{"compound": "ZrTaN₂", "space_group": "P3̄m1, trigonal", "method": "PBEsol", "formation energy from the elements [eV per atom]": -1.33}
{"compound": "CuBi₂F₈", "space_group": "C2/m, monoclinic", "method": "HSE06", "cell volume per atom [A^3/atom]": 14.5}
{"compound": "RbAu3Te2", "space_group": "P-3m1", "method": "HSE06", "cell volume per atom [A^3/atom]": 36.3}
{"compound": "HfVS₂Te₂", "space_group": "P6̄m2, hexagonal", "method": "rVV10", "DOS within ~0.2 eV of EF [states/eV per atom]": 0.473, "spin polarisation in the vicinity of the Fermi level [%]": 9.30, "GH [GPa]": 16.82, "isotropic Young's modulus in the Voigt–Reuss–Hill (VRH) scheme [GPa]": 44.17, "C11 [GPa]": 109.3, "C12 [GPa]": 43.33}
{"compound": "TaV₂Mn", "space_group": "Immm, orthorhombic", "method": "PBEsol", "formation energy from the elements [eV per atom]": -0.14}
{"compound": "AgCuAsO₄", "space_group": "I4̄, tetragonal", "system": "[100], [001] shear strain component = +1.5%", "method": "PBEsol", "total magnetic moment per atom [Bohr magnetons per atom]": 0.13}
{"compound": "KTlCu₂Br₂Cl₂", "space_group": "C2, monoclinic", "method": "HSE06", "reciprocal of the direction-averaged inverse hole effective mass [m_0]": 1.387, "highest Gamma-point phonon wavenumber of the calculated cell [cm^-1]": 385.3}
{"compound": "TiSnS₄", "space_group": "P3m1, trigonal", "system": "biaxial ε∥ = -2%, (0001) plane", "method": "LDA", "energy difference ΔE with respect to the unstrained lattice [meV per atom]": 8.993, "avg. in-plane stress (+ = tension) [GPa]": -3.735}
{"compound": "ordered Mg₀.₇₅Zn₀.₂₅O", "space_group": "P6̄m2, hexagonal", "method": "r2SCAN", "formation energy from the elements [eV per atom]": -2.63}
{"compound": "AgAlSeTe", "space_group": "Cc, monoclinic", "method": "HSE06", "cell volume per atom [A^3/atom]": 27.7}
{"compound": "Heusler FeCo₂Ga", "method": "rSCAN", "total magnetic moment per atom [Bohr magnetons per atom]": 1.29, "observed": "saturation moment per atom = 1.3 μB (low temperature compared to Tc, SQUID magnetometry)"}
{"compound": "Al₃N₂P", "space_group": "P31m, trigonal", "method": "r2SCANh", "calculated min. direct gap [eV]": 2.655}